diamond-cubic germanium (space group Fd-3m), S-vacancy complex, at the measured lattice, charge 0, atom: S with 3 Ge at 2.42 Å, part of the defect by DFT (r2SCAN) (remark: the ground state's spin is unsure) -> S Bader charge q (ground state) -0.74 e
amorphous Si2N2O slab with 1.7 NH2/nm², 3.4 OH/nm² and 3.4 NH/nm² on its surface, S atom (in CH3O3S, which has no bond to the surface; bonded to 3 O and C; accepting an H bond from N) of reacted MeSO3H (split into CH3O3S (with no bond to the surface) and H (on N)), surface coverage 0.85 nm⁻² by r²SCAN on r²SCAN+rVV10 geometries (remark: one small patch, and a learned potential made the glass; the surface is metastable, as it has a lower form; other products may be lower) -> ground-state QTAIM charge of S 3.24 e, Bader charge on S in the core-hole state, including the charge of the hole 2.39 e, Bader electron gain ΔN of the adsorbate in response to core ionization (overestimates the transferred charge) 0.10
zincblende zinc(II) sulfide, pair made of a S monovacancy and H at an interstitial site, charge -1, atom: S with 4 Zn at 2.31 to 2.69 Å, 3.6 Å from the defect by DFT (r2SCAN) (remark: the vacancy's electrons may be shared out unevenly) -> S Bader charge q (ground state) -0.94 e, Bader charge difference Δq of S (defective minus pristine crystal) 0.00 e
monoclinic hafnium dioxide, pair made of S replacing O and Zr replacing Hf, charge +2, on the O site with 3 Hf at 2.04 to 2.14 Å, atom: S with 1 O at 1.71 Å, 1 Zr at 2.50 Å and 4 Hf at 2.51 to 3.34 Å, part of the defect by DFT (r2SCAN) -> S Bader charge q (ground state) -0.11 e
pristine hexagonal La2O3(0001), S atom (in SH; bonded to H, and to 3 La of the surface) of reacted H2S (split into SH (on La) and H (on O)), surface coverage 0.83 nm⁻² by r²SCAN on r²SCAN+rVV10 geometries (remark: other products may be lower) -> ground-state QTAIM charge of S -0.70 e
TiAlN2 (space group I4_1/amd), S at an interstitial site, S replaces N and the displaced N goes off-lattice (lowest-energy site), neighbours 3 Al/3 Ti/2 N by DFT (r2SCAN) -> net Bader charge of sulfur -1.61 e, QTAIM atomic basin volume of S 17.0 Å^3
bare Cu(111), S atom (bonded to 4 F, and to Cu of the surface) of intact adsorbed SF4, coverage 1.14 per nm² by r²SCAN on r²SCAN+rVV10 geometries -> ground-state QTAIM charge of S 2.38 e, Bader charge on S in the core-hole state, including the charge of the hole 1.61 e, Bader electron gain ΔN of the adsorbate in response to core ionization (overestimates the transferred charge) 1.08